DFT-r2SCAN gives Pd hopping between interstitial positions in rhombohedral lanthanum aluminate (path: the lowest for long-range travel, charge +2) (remark: rough, as the host's stress is far from linear; a rival form or path lies close; depends on the cell's size; it may have changed its form; not checked against measurements) a migration energy at +2% biaxial strain in the (001) plane of 3.001 eV.
DFT-r2SCAN gives Sb hopping between interstitial positions in zircon-type ZrSiO4 (path: the lowest for long-range travel along one line, charge +3) (remark: it may have changed its form; not checked against measurements) a migration energy at +2% biaxial strain in the (001) plane of 1.710 eV.